Simulation summary

| Crystal | Symmetry | Case | Theory | Volume [Å³ per atom] |
|---|---|---|---|---|
| Pb2RuTaO6 | P4/mmm, #123 | at 10 GPa | TPSS | 12 |